Calculated properties

Crystal & Symmetry & Case & Functional & Result \\
\hline
CuInPI & I212121 & under biaxial strain of +3% in the (100) plane & LDA & strain-induced change in total energy 6.960 meV atom⁻¹; ⟨σ∥⟩ (tension positive) 1.383 GPa \\
Fe2Co3Ni3 & P4mm & -0.5% uniaxial strain along [001] & MACE-MPA-0 (machine-learned potential) & strain-induced change in total energy 0.116 meV atom⁻¹; longitudinal stress in uniaxial tension (+) or compression (−) -0.648 GPa \\
GaIn5N6 & P3m1 & +2.4% [0001] uniaxial strain, lateral dimensions fixed & SevenNet-0 (machine-learned potential) & strain-induced change in total energy 5.665 meV atom⁻¹; longitudinal stress in uniaxial tension (+) or compression (−) 4.894 GPa \\
BiSb3Te6 & R3m & +1% biaxial strain in the (0001) plane, other dimensions held & LDA & strain-induced change in total energy 2.213 meV atom⁻¹; ⟨σ∥⟩ (tension positive) 1.101 GPa \\
FePtNi2 & Pmmm & under biaxial strain of +0.8% in the (001) plane & EAM (force field) & strain-induced change in total energy 1.411 meV atom⁻¹; ⟨σ∥⟩ (tension positive) 2.438 GPa \\
Sn2CSi5 & Cmm2 & uniaxially strained by -0.75% along [010] & revPBE+D3(BJ) & strain-induced change in total energy 0.531 meV atom⁻¹; longitudinal stress in uniaxial tension (+) or compression (−) -1.075 GPa \\
α-lithium metaaluminate & R-3m & under biaxial strain of -1.2% in the (0001) plane & SevenNet-l3i5 (machine-learned potential) & strain-induced change in total energy 3.481 meV atom⁻¹; ⟨σ∥⟩ (tension positive) -5.751 GPa \\
β-molybdenum digermanide & - & [100]–[001] shear strain: +1.2% & PET-OMat-S (machine-learned potential) & strain-induced change in total energy 0.886 meV atom⁻¹; shear stress component 1.505 GPa \\
hexagonal-diamond Ge & P63/mmc & -2.4% biaxial strain in the (10-10) plane & PBEsol & strain-induced change in total energy 13.20 meV atom⁻¹; ⟨σ∥⟩ (tension positive) -3.873 GPa \\
ordered CdSe0.75S0.25 & Pm-3m & +2% biaxial strain parallel to (001), zero out-of-plane strain & PET-OMAD-S (machine-learned potential) & strain-induced change in total energy 8.685 meV atom⁻¹; ⟨σ∥⟩ (tension positive) 2.943 GPa \\
ordered Ge0.5Si2.5N4 & I-4 & under biaxial strain of +0.75% in the (100) plane & PET-MAD-S 1.6 (machine-learned potential) & strain-induced change in total energy 1.217 meV atom⁻¹; ⟨σ∥⟩ (tension positive) 2.680 GPa \\
rock salt calcium telluride & Fm-3m & uniaxially strained by +1% along [001] & PBEsol & strain-induced change in total energy 0.800 meV atom⁻¹; longitudinal stress in uniaxial tension (+) or compression (−) 0.847 GPa \\